monoclinic ZnCoTe3O8 (C2, no. 5) / PBEsol+DMFT at 600 K with no U on the anions, paramagnetic, at long wavelengths / long-wave refractive index by DMFT: 2.204